With r2SCAN+rVV10, we obtain for one Ne atom in bond-switch-generated a-SiO2 of normal density (remark: the glass is a bond-switching model) a median lowest-site insertion energy E_ins (5 cells, free-gas reference, negative = bound) of -0.15 eV and a ZPE-corrected solution energy at the most stable site (relative to the free gas, negative if bound, median of 5 cells) of -0.14 eV.
With rev-vdW-DF2 on r2SCAN+rVV10 geometries, we obtain for one He atom in hydrogenated amorphous silicon carbonitride (SiCN:H) with 21% H (modelled as Si46N32C26H28) (remark: not checked against measurements; the glass is a bond-switching model) a median lowest-site insertion energy E_ins (5 cells, free-gas reference, negative = bound) of -0.03 eV.
Calculations on one He atom in organosilica glass (SiCOH) with Si:CH3 = 3:2 (model composition Si27C18O45H54) with PBE0-D3(BJ) on r2SCAN+rVV10 geometries (remark: not checked against measurements; the glass is a bond-switching model) yield a median lowest-site insertion energy E_ins (5 cells, free-gas reference, negative = bound) of -0.05 eV.
Calculations on one Kr atom in amorphous Si36F8O68 representing fluorosilicate glass (SiOF) with 7 at.% F with PBE0-D3(BJ) on r2SCAN+rVV10 geometries (remark: not checked against measurements; the glass is a bond-switching model) yield a median lowest-site insertion energy E_ins (5 cells, free-gas reference, negative = bound) of -0.28 eV.